DFT results

[HSE06 + SOC] rhombohedral Bi2Sn3Se6 (space group R-3m, rhombohedral): undoped Seebeck coefficient (300 K) = 114 μV/K, undoped Seebeck coefficient (600 K) = 120 μV/K, undoped Seebeck coefficient (900 K) = 95 μV/K
[HSE06 + SOC] perovskite SrHfS3 (space group Pnma), electrons: Seebeck coefficient at 900 K (doping 1e+18 per cm³) = -688 μV/K, Seebeck coefficient at 900 K (doping 1e+19 per cm³) = -490 μV/K, Seebeck coefficient at 900 K (doping 1e+20 per cm³) = -295 μV/K, Seebeck coefficient at 900 K (doping 1e+21 per cm³) = -115 μV/K
[r²SCAN] orthorhombic LaPdIn4 (space group Cmcm, orthorhombic): plasma energy = 4.1 eV, root mean square Fermi speed = 0.69 ×10⁶ m/s, coupling weighted logarithmic mean phonon energy = 9.2 meV, coupling weighted root mean square phonon energy = 11 meV, lambda times mean square phonon energy = 43 meV², phonon energy below which half of lambda lies = 9.1 meV
[r²SCAN] monoclinic yttrium digermanate (space group C2/m, monoclinic): electron Frohlich coupling = 2.99, electron polaron binding = 146 meV, electron polaron mass = 0.85 m_e, hole Frohlich coupling = 9.66, mean longitudinal polar phonon = 47 meV